Relaxed structures from a DFT study of the aqueous cleavage of the Si-O bond of Si(OSiH3)(OH)2-OH (a cluster model of SiO2) by H2PO4⁻; 3 further explicit waters

They can include metastable forms and fragments. Learned potentials proposed many of the starting structures.

The reactants' complex (14 H, 11 O, 1 P and 2 Si atoms, charge -1, singlet), relaxed in B3LYP-D4 in a continuum of water:
28
pbc="F F F"
O 1.032 1.419 0.45
Si 0.604 0.226 1.475
O 1.538 -1.105 1.353
O 0.789 0.774 2.991
Si 0.91 2.081 3.984
O -0.982 -0.155 1.231
O -2.355 1.481 -0.453
P -1.764 1.225 -1.925
O -0.249 1.269 -1.842
O -2.22 -0.263 -2.309
O -2.442 2.162 -2.864
O -1.363 -2.123 -0.558
O 1.275 -2.398 -1.01
O 1.389 -0.548 -2.931
H 0.569 1.418 -0.439
H 1.52 -1.609 0.5
H 1.863 3.066 3.419
H -0.42 2.717 4.144
H 1.398 1.607 5.299
H -1.899 0.944 0.248
H 1.403 -1.753 -1.762
H -1.892 -0.976 -1.693
H -1.175 -0.964 0.687
H -1.884 -2.928 -0.419
H 1.77 -3.198 -1.237
H 0.773 0.144 -2.564
H -0.436 -2.409 -0.763
H 2.247 -0.105 -3.013

The products' complex (14 H, 11 O, 1 P and 2 Si atoms, charge -1, singlet), relaxed in B3LYP-D4 in a continuum of water:
28
pbc="F F F"
O 1.366 -0.093 2.615
Si 0.314 -0.471 1.437
O 0.107 -2.079 1.455
O -1.106 0.292 1.636
Si -2.004 1.666 1.728
O -2.246 -0.541 -1.688
O 1.602 2.345 -0.567
P 0.909 1.132 -1.119
O 1.443 0.534 -2.389
O 0.936 -0.042 -0.026
O -0.635 1.499 -1.258
O 1.256 -2.138 -2.656
O 2.36 2.335 2.019
O -0.765 -2.751 -0.997
H 1.796 0.801 2.51
H -0.244 -2.461 0.607
H -3.06 1.634 0.691
H -2.641 1.71 3.067
H -1.152 2.865 1.556
H -2.993 -0.452 -1.077
H 1.352 -1.151 -2.559
H -1.239 0.719 -1.463
H 2.104 -2.504 -2.365
H 0.003 -2.601 -1.617
H 3.328 2.365 2.041
H 2.12 2.382 1.053
H -1.126 -3.623 -1.219
H -1.785 -1.373 -1.416

An intermediate (14 H, 11 O, 1 P and 2 Si atoms, charge -1, singlet), relaxed in B3LYP-D4 in a continuum of water:
28
pbc="F F F"
O 0.393 0.768 1.663
Si -0.853 0.39 0.582
O -0.855 1.08 -0.938
O -1.88 1.65 1.222
Si -2.521 3.018 0.616
O -1.977 -0.8 1.009
O 0.227 -0.993 0.041
P 0.701 -1.631 -1.275
O -0.179 -2.907 -1.56
O 2.13 -2.253 -1.022
O 0.684 -0.679 -2.431
O 2.693 1.592 0.428
O 4.007 -0.506 -0.648
O -1.952 -3.359 0.26
H 0.139 1.507 2.236
H -0.328 0.612 -1.621
H -3.468 2.761 -0.503
H -1.485 3.97 0.131
H -3.28 3.693 1.703
H -2.782 -0.421 1.392
H -0.857 -3.142 -0.833
H 2.873 -1.568 -0.9
H 1.868 1.277 0.876
H 2.38 2.186 -0.272
H 4.389 -0.209 -1.489
H 3.544 0.293 -0.273
H -1.616 -3.9 0.991
H -1.997 -2.429 0.614

An intermediate (14 H, 11 O, 1 P and 2 Si atoms, charge -1, singlet), relaxed in B3LYP-D4 in a continuum of water:
28
pbc="F F F"
O 1.919 0.572 2.393
Si 0.639 0.022 1.496
O 0.681 -1.467 0.731
O -0.238 -0.501 2.854
Si -1.734 -0.178 3.428
O 1.707 0.621 -0.097
O -0.167 1.917 -1.354
P -1.236 1.746 -0.285
O -2.008 2.952 0.123
O -2.274 0.621 -0.734
O -0.515 1.129 1.001
O 0.378 0.08 -3.261
O -1.016 -1.572 -1.522
O 2.561 -1.033 -2.016
H 2.639 0.947 1.868
H -0.359 -1.632 -0.794
H -1.884 1.246 3.823
H -2.793 -0.504 2.437
H -1.946 -1.022 4.631
H 2.076 -0.087 -0.699
H 0.297 -2.166 1.282
H 1.136 1.195 -0.69
H 0.171 0.354 -4.167
H 0.131 0.835 -2.666
H -1.845 -0.237 -1.044
H -0.525 -1.153 -2.264
H 2.363 -1.969 -1.862
H 1.84 -0.714 -2.609
